Task: estimate the DFT-HSE06 result for Au_i in cubic InAl3P4 (indium aluminum phosphide) (P-43m, no. 215) (alloy with an ordered atomic arrangement) (remark: a lower state may be missing; spin-orbit coupling matters here, and is left out; less sure for a partly filled d or f shell; the host's gap may be too narrow; this method missed its lab check).
Answer: (1+/0) thermodynamic transition level above the valence band edge 1.79 eV, (1+/0) thermodynamic transition level below the conduction band edge 0.61 eV, (0/1−) thermodynamic transition level above the valence band edge 2.10 eV and (0/1−) thermodynamic transition level below the conduction band edge 0.31 eV

Task: estimate the HISS result for W on In's site next to a vacancy of Zn in InGaZnO4 (P2/m) (with its cations ordered, on the In site with 6 O neighbours at a mean 2.19 Å, net spin 0 μB at charge +1 and 1 μB at charge 0) (remark: this method missed its lab check).
Answer: (1+/0) thermodynamic transition level above the valence band edge 3.11 eV and (1+/0) thermodynamic transition level below the conduction band edge 0.93 eV

Task: estimate the r2SCAN with HSE06 band edges result for B_P in tetragonal InAlP2 (indium aluminum phosphide) (P-4m2, no. 115).
Answer: (0/1−) thermodynamic transition level above the valence band edge 0.51 eV, (0/1−) thermodynamic transition level below the conduction band edge 1.75 eV, (1−/2−) thermodynamic transition level above the valence band edge 1.11 eV and (1−/2−) thermodynamic transition level below the conduction band edge 1.16 eV

Task: estimate the DFT-HSE06 result for Hf on Al's site in Al4Sb3As (P-43m) (an ordered alloy) (remark: spin-orbit coupling matters here, and is left out; less sure for a partly filled d or f shell; this method missed its lab check).
Answer: (1+/0) thermodynamic transition level above the valence band edge 1.10 eV and (1+/0) thermodynamic transition level below the conduction band edge 0.33 eV

Task: estimate the DFT-HSE06 result for Ag on Hf's site in HfO2 (P42/nmc) (remark: less sure for a partly filled d or f shell; the host's gap may be too narrow).
Answer: (1+/2−) thermodynamic transition level above the valence band edge 1.74 eV, (1+/2−) thermodynamic transition level below the conduction band edge 4.59 eV, (2−/3−) thermodynamic transition level above the valence band edge 2.35 eV, (2−/3−) thermodynamic transition level below the conduction band edge 3.98 eV, (3−/4−) thermodynamic transition level above the valence band edge 5.83 eV and (3−/4−) thermodynamic transition level below the conduction band edge 0.51 eV

Q: What does DD-RSH-CAM give for Li on Sc's site in ScAl7N8 (Cm) (an ordered alloy)?
A: The (0/1−) thermodynamic transition level above the valence band edge is 1.94 eV, the (0/1−) thermodynamic transition level below the conduction band edge is 4.07 eV, the (1−/2−) thermodynamic transition level above the valence band edge is 2.63 eV and the (1−/2−) thermodynamic transition level below the conduction band edge is 3.37 eV.

Q: What does G0W0@r2SCAN + r2SCAN relaxation energies give for Rh_Ga in luzonite Ga3AlAs4 (P-43m, no. 215) (alloy with an ordered atomic arrangement) (remark: less sure for a partly filled d or f shell; a charge may not be stable; not converged with the cell's size; not checked against measurements)?
A: The (2+/1+) thermodynamic transition level above the valence band edge is 0.17 eV.

Task: estimate the DD-PBE0 on r2SCAN geometries result for a single Y impurity atom in amorphous BN with sp² bonding (averaged over the lowest-energy site in each cell) (remark: not checked against measurements; the glass is a bond-switching model; a charge between them is left out, as it didn't stay on the guest).
Answer: (3+/1+) thermodynamic transition level above the valence band edge 1.57 eV

Task: estimate the DD-RSH-CAM result for Re_Mg in orthorhombic MgZnO2 (magnesium zinc oxide) (Pmc21, no. 26) (alloy with an ordered atomic arrangement) (remark: spin-orbit coupling matters here, and is left out; less sure for a partly filled d or f shell; the host's gap may be too wide).
Answer: (4+/3+) thermodynamic transition level above the valence band edge 1.50 eV, (4+/3+) thermodynamic transition level below the conduction band edge 4.23 eV, (3+/2+) thermodynamic transition level above the valence band edge 3.25 eV, (3+/2+) thermodynamic transition level below the conduction band edge 2.48 eV, (2+/1+) thermodynamic transition level above the valence band edge 4.24 eV and (2+/1+) thermodynamic transition level below the conduction band edge 1.49 eV

Q: What does DD-r2SCAN give for the Al_Si–Si_N center in beta-Si3N4 (N site surrounded by 3 Si atoms averaging 1.74 Å away, m_tot(q = -1) = 1 μB, m_tot(q = -2) = 0 μB) (remark: one charge is never the lowest (negative U); the pair isn't bound at some charges)?
A: The (1−/2−) thermodynamic transition level above the valence band edge is 4.09 eV and the (1−/2−) thermodynamic transition level below the conduction band edge is 2.86 eV.

Q: What does DFT-HSE06 give for Gd on Ti's site in rutile TiO2 (P42/mnm) (remark: the host's gap is unsure; not checked against measurements; 4f levels left out)?
A: The (1+/1−) thermodynamic transition level above the valence band edge is 0.77 eV and the (1+/1−) thermodynamic transition level below the conduction band edge is 2.64 eV.

Task: estimate the rev-vdW-DF2 result for Ga on In's site beside a vacancy of Se in free-standing monolayer InSe (remark: such values missed their lab check).
Answer: (2+/1+) thermodynamic transition level above the valence band edge -0.28 eV, (2+/1+) thermodynamic transition level below the conduction band edge 1.74 eV, ε(+2/+1) vs. vacuum -6.44 eV, (1+/0) thermodynamic transition level above the valence band edge 0.11 eV, (1+/0) thermodynamic transition level below the conduction band edge 1.35 eV and ε(+1/0) vs. vacuum -6.04 eV

Q: What does DD-RSH-CAM give for a Bi-on-Al substitution in Al₇BN₈ (Cm) (ordered alloy, Wyckoff position 4b, coordinated by 4 N at an average distance of 1.88 Å) (remark: spin-orbit coupling matters here, and is left out; a charge may not be stable)?
A: The (0/1−) thermodynamic transition level above the valence band edge is 4.95 eV and the (0/1−) thermodynamic transition level below the conduction band edge is 0.95 eV.

Task: estimate the r2SCAN with HSE06 band edges result for Au_i in MgAl2O4 spinel (remark: a lower state may be missing; spin-orbit coupling matters here, and is left out; less sure for a partly filled d or f shell; a charge may not be stable; an unsure finite-size correction; the carriers may be the host's own; the host's gap may be too narrow).
Answer: (5+/4+) thermodynamic transition level above the valence band edge 0.15 eV and (5+/4+) thermodynamic transition level below the conduction band edge 7.03 eV

Task: estimate the HISS result for a vacancy of Ge next to interstitial H in zinc-blende SiGe (F-43m) (an ordered alloy, net spin 0 μB at charge -1 and 1 μB at charge -2) (remark: the same atoms are lower as another defect; the spin is unsure; this method missed its lab check).
Answer: (1−/2−) thermodynamic transition level above the valence band edge 1.11 eV and (1−/2−) thermodynamic transition level below the conduction band edge 0.24 eV

Q: What does DD-RSH-CAM give for I_P in B3 AlP (remark: a charge may not be stable)?
A: The (2+/1+) thermodynamic transition level above the valence band edge is 1.99 eV, the (2+/1+) thermodynamic transition level below the conduction band edge is 0.50 eV, the (1+/0) thermodynamic transition level above the valence band edge is 2.21 eV and the (1+/0) thermodynamic transition level below the conduction band edge is 0.28 eV.